Fe₃SnGe (R-3m), 120° magnetic order / r²SCAN / mean density of states in a window of roughly ±0.2 eV centred on E_F: 0.770 states/eV per atom / maximum spin magnetic moment on a single atom: 2.406 μ_B
MnCu₄Al₅ (P4/mmm) / r²SCAN / net spin moment: 0.24 Bohr magnetons per atom